With hybrid DFT (HSE06), we obtain for a C_O-C_O pair in HfO2 (Pca2_1, orthorhombic) (charge -1, spin 1/2, on the O site with 4 Hf at a mean 2.18 Å and the O site with 4 Hf at a mean 2.18 Å, about C1 symmetry, nucleus: Hf with 6 O at 2.05 to 2.27 Å and 1 C at 2.33 Å, 3.56 Å from the atom with the most spin) (remark: hardly checked against measurements for such a metal; the electron may be partly the host's own; the orbital term is left out, and may be large; the isotropic part lacks core polarization) a ¹⁷⁷Hf A-tensor eigenvalue of smallest magnitude of 70.8 MHz, an intermediate-magnitude principal value of the ¹⁷⁷Hf hyperfine tensor of 73.5 MHz and a hafnium-177 hyperfine interaction tensor eigenvalue farthest from zero of 84.6 MHz.